At the HSE06 hybrid DFT level, an N vacancy with added H near the interface of Al2O3 on Al0.25Ga0.75N(0001) (1.5 Å into the Al0.25Ga0.75N from interface 1, the Ga face, (0001), of Al0.25Ga0.75N against Al2O3) (remark: one site in one model; the passivant doesn't stay bonded at the defect; its depth differs with its charge) shows a net magnetic moment (spin only) in charge state +2 of 0.00 Bohr magnetons, a distance from the H atom to its nearest bonded neighbor, O, in the +2 charge state of 1.006 Å and an IAO-based partial atomic charge on H at total charge +2 of 0.38 e. At the HSE06 hybrid DFT level, O interstitial near the interfaces of Hf0.5Zr0.5O2 on SiO2 on Si(001) (interface 1 (upper (001) face of Si, against SiO2), 0.6 Å deep in Si, 2 bonded Si neighbours when charged 0, 2 when charged -2) (remark: one site in one model; its rebonding leaves an atom further out short of a bond; its depth differs with its charge) shows a net magnetic moment (spin only) in charge state -1 of 1 Bohr magnetons, a distance from the O atom to its nearest bonded neighbor, Si, in the -1 charge state of 1.607 Å, an IAO-based partial atomic charge on O at total charge -1 of -0.93 e and a largest atomic Hirshfeld spin population, on Si, charge state -1 of 0.50 Bohr magnetons. According to HSE06 hybrid DFT, V_Ga near the interface of an Al2O3 layer on the As-terminated In0.5Ga0.5As(001) surface (IF 1, upper As-terminated (001) In0.5Ga0.5As face against Al2O3, depth 5.4 Å in In0.5Ga0.5As, NN: 4 As) (remark: one site in one model; the defect moves or rebonds away from this site) has a net magnetic moment (spin only) in charge state +1 of 0.00 Bohr magnetons and a shortest As-As distance across the vacancy in charge state +1 of 2.49 Å. According to HSE06 hybrid DFT, B substituting for Si close to the interface of SiO2 with the polar 4H-SiC surfaces (1.5 Å deep in 4H-SiC from interface 2, SiO2 on the (000-1) C face, 4-fold C-coordinated site) (remark: one site in one model) has a net magnetic moment (spin only) in charge state 0 of 1 Bohr magnetons, a distance from the B atom to its nearest bonded neighbor, C, in the 0 charge state of 1.634 Å, an IAO-based partial atomic charge on B at total charge 0 of 0.18 e and a largest atomic Hirshfeld spin population, on C, charge state 0 of 0.46 Bohr magnetons. According to HSE06 hybrid DFT, a W-site Nb next to a Se-site O in an unsupported 2H-WSe2 monolayer (remark: such sites, shapes and spins missed their lab check) has a net magnetic moment from spin at q = +1 of 0.0 Bohr magnetons, a dNN(Nb–O), q = +1 of 2.01 Å, a Bader charge of Nb for the defect in charge state +1 of 1.68 e, a dNN(O–Nb), q = +1 of 2.01 Å, a Bader charge of O for the defect in charge state +1 of -1.18 e and a net magnetic moment from spin at q = 0 of 1 Bohr magnetons. According to HSE06 hybrid DFT, near-interface N_O in an a-Al2O3/a-InGa3Zn2O8 stack (mixed Al/Ga/Zn coordination (1/1/1), 0.2 Å inside a-InGa3Zn2O8 from interface 1) (remark: one site in one model) has a net magnetic moment (spin only) in charge state +4 of 1 Bohr magnetons, a distance from the N atom to its nearest bonded neighbor, O, in the +4 charge state of 1.132 Å, an IAO-based partial atomic charge on N at total charge +4 of 0.06 e and a largest atomic Hirshfeld spin population, on N, charge state +4 of 0.47 Bohr magnetons. At the HSE06+D3(BJ) level, an O vacancy with added 2 F near the interface of amorphous Al2O3 on SnO(001) (1.1 Å into the amorphous Al2O3 from interface 1) (remark: one site in one model) shows a net magnetic moment (spin only) in charge state 0 of 0.00 Bohr magnetons. According to HSE06 hybrid DFT, interstitial H near the HfO2–GaAs(001) interface (Ga-terminated GaAs) (0.1 Å into the GaAs from interface 2, the lower cation-terminated (001) face of GaAs against HfO2, bonded to 1 O at charge +1, bonded to 1 Ga + 1 Hf at charge -1) (remark: one site in one model; the H stays a proton, with its electrons on the stack's own atoms) has a net magnetic moment (spin only) in charge state 0 of 1 Bohr magnetons, a distance from the H atom to its nearest bonded neighbor, O, in the 0 charge state of 0.969 Å, an IAO-based partial atomic charge on H at total charge 0 of 0.37 e and a largest atomic Hirshfeld spin population, on Ga, charge state 0 of 0.37 Bohr magnetons. At the HSE06 hybrid DFT level, a Si dangling bond (backed by three O) with added Br near the interface of SiO2 on Si0.75Ge0.25(110) strained to Si (4.3 Å into the amorphous SiO2 from interface 2) (remark: one site in one model) shows a net magnetic moment (spin only) in charge state 0 of 0.00 Bohr magnetons, a distance from the Br atom to its nearest bonded neighbor, Si, in the 0 charge state of 2.155 Å and an IAO-based partial atomic charge on Br at total charge 0 of -0.20 e. At the HSE06 hybrid DFT level, interstitial-type O defect near the interface of an orthorhombic Hf0.5Zr0.5O2(100) layer on non-crystalline SiO2 (5.6 Å into the orthorhombic Hf0.5Zr0.5O2 from interface 2, bonded to 2 Hf + 1 O at charge 0, bonded to 2 Hf + 1 Zr at charge -2) (remark: one site in one model) shows a net magnetic moment (spin only) in charge state -2 of 0.00 Bohr magnetons, a distance from the O atom to its nearest bonded neighbor, Hf, in the -2 charge state of 2.064 Å and an IAO-based partial atomic charge on O at total charge -2 of -0.75 e. At the r2SCAN meta-GGA level, an interstitial metal impurity, W, in hydrogenated amorphous Si with 10 at.% H (total cell charge +1, mean over cells of the lowest-energy site) (remark: a learned potential made the glass; charge or spin leaves the guest in some cells) shows a net spin moment of 1 Bohr magnetons. At the HSE06 hybrid DFT level, V_P + H near the interface of In0.5Ga0.5As strained to the in-plane lattice of InP(001) (depth in InP = 2.3 Å, relative to interface 1) (remark: one site in one model) shows a net magnetic moment (spin only) in charge state +1 of 1 Bohr magnetons, a distance from the H atom to its nearest bonded neighbor, In, in the +1 charge state of 1.953 Å, an IAO-based partial atomic charge on H at total charge +1 of -0.16 e and a largest atomic Hirshfeld spin population, on In, charge state +1 of 0.39 Bohr magnetons. At the HSE06 hybrid DFT level, O_i point defect near the interface of a-Al2O3 on a-SiO2 (d = 5.5 Å from interface 2 into a-Al2O3, bonding: 1 O (q = +2), 2 Al (q = -2)) (remark: one site in one model; the defect moves or rebonds away from this site; its depth differs with its charge) shows a net magnetic moment (spin only) in charge state -1 of 1 Bohr magnetons, a distance from the O atom to its nearest bonded neighbor, Al, in the -1 charge state of 1.769 Å, an IAO-based partial atomic charge on O at total charge -1 of -0.47 e and a largest atomic Hirshfeld spin population, on O, charge state -1 of 0.77 Bohr magnetons. At the HSE06 hybrid DFT level, La_Si in the vicinity of the SiO2/Si3N4 heterointerface (interface 2, depth 1.8 Å into a-SiO2, CN(N) = 1, CN(O) = 3) (remark: one site in one model) shows a net magnetic moment (spin only) in charge state 0 of 1 Bohr magnetons, a distance from the La atom to its nearest bonded neighbor, O, in the 0 charge state of 2.203 Å, an IAO-based partial atomic charge on La at total charge 0 of 1.19 e and a largest atomic Hirshfeld spin population, on N, charge state 0 of 0.62 Bohr magnetons. At the HSE06 hybrid DFT level, an O vacancy with Mg in place of Hf beside it near the interface of amorphous HfO2 on amorphous SiO2 (0.3 Å into the a-HfO2 from interface 1) (remark: one site in one model) shows a net magnetic moment (spin only) in charge state -2 of 0.00 Bohr magnetons. At the HSE06 hybrid DFT level, nitrogen substituting for germanium with added hydrogen close to the interface between GeO2 and Ge(001) (4.0 Å from interface 1 on the Ge side) (remark: one site in one model) shows a net magnetic moment (spin only) in charge state 0 of 0.00 Bohr magnetons.